Calculated properties

tetragonal Ta₄BAs (#124) by DFT-r2SCAN -> bulk modulus 231 GPa
triclinic Sn₂In₃Mg₂ (#2) by DFT-r2SCAN -> shear modulus 8.1 GPa, Young's modulus 22.9 GPa, Poisson ratio 0.42, density 6.03 g/cm³, hydrostatic bulk modulus 45.9 GPa, universal anisotropy index 0.58
Pd4Cu5As (C2/m) by DFT-r2SCAN -> interband ε2 (3 eV) 10, interband ε2 (5 eV) 5.7
monoclinic RhCuTe₄ (#10) by r2SCAN+rVV10 -> plasma frequency 2.77 eV, rms Fermi velocity 4.66 ×10⁵ m/s, resistivity times mean free path 31.5 ×10⁻¹⁶ Ω m², lowest plasma frequency 1.83 eV, highest plasma frequency 3.25 eV, resistivity times mean free path along best axis 25.0 ×10⁻¹⁶ Ω m²
rhombohedral Fe₈ZrSc₃ (#160) by DFT-r2SCAN -> mean Bader basin volume (Sc) 11.1 Å³, mean Bader basin volume (Zr) 15.0 Å³, mean Bader basin volume (Fe) 15.9 Å³
monoclinic ZrCu₂Te₃ (#11) by r2SCAN+rVV10 -> states at the Fermi level per eV per atom of its element (Cu 3d) 0.023, states at the Fermi level per eV per atom of its element (Zr 4d) 0.11, states at the Fermi level per eV per atom of its element (Te 5s) 0.00, states at the Fermi level per eV per atom of its element (Te 5p) 0.035
trigonal Ga₂AgCsI₈ (#147) by r2SCAN+rVV10 -> energy above hull 2 meV/atom, cohesive energy 2.56 eV/atom, density 4.91 g/cm³, formation energy with spin-orbit coupling -0.746 eV/atom
tetragonal Zn₂Ru₄HfGe (#123) by DFT-r2SCAN -> resistivity times mean free path along worst axis 11.2 ×10⁻¹⁶ Ω m², spin polarisation of current 2 %
tetragonal Al₃Zr₁₂Sc (#123) by DFT-r2SCAN -> volume 21.6 Å³/atom
monoclinic In₂Li₂Se₃S (#5) by r2SCAN+rVV10 -> nearest neighbours (Li–S) 2.41 Å, nearest neighbours (In–S) 2.49 Å, nearest neighbours (Li–Se) 2.53 Å
monoclinic Ti₄Sc₂Ge₃C₃ (#15) by DFT-r2SCAN -> resistivity times mean free path along worst axis 39.4 ×10⁻¹⁶ Ω m²
C14H14ClNO4 (P-1) by r2SCAN+rVV10 -> electrons per atom (filled shells, C 2p) 2.6, band centre from the valence band top (filled shells, C 2p) -5.87 eV, electrons per atom (filled shells, H 1s) 0.7, band centre from the valence band top (filled shells, H 1s) -5.89 eV, electrons per atom (filled shells, O 2p) 4.3, band centre from the valence band top (filled shells, O 2p) -4.88 eV
triclinic NiCoZr₂ (#2) by DFT-r2SCAN -> permittivity at 633 nm (ε1) -1.8, permittivity at 633 nm (ε2) 24
rhombohedral Ni₂NaIO₆ (#146) by r2SCAN+U -> field gradient Vzz (Na) 0.55 ×10²¹ V/m², field gradient's asymmetry (Na) 0.00, quadrupole coupling size (Na) 1.37 MHz, highest NQR line (Na) 0.686 MHz, field gradient Vzz (I) 0.93 ×10²¹ V/m², field gradient's asymmetry (I) 0.00
Mg8In2Ga (Immm) by DFT-r2SCAN -> shear modulus 19.5 GPa, Young's modulus 50.9 GPa, Poisson ratio 0.31, density 3.38 g/cm³, hydrostatic bulk modulus 44.1 GPa, universal anisotropy index 0.95
rhombohedral SnCaF₆ (#148), 119Sn Mössbauer parameters by DFT-r2SCAN -> isomer shift against CaSnO3 or SnO2 (Sn) -0.37 mm/s, quadrupole splitting (Sn) 0.03 mm/s, field gradient Vzz (Sn) -0.41 ×10²¹ V/m², field gradient's asymmetry (Sn) 0.00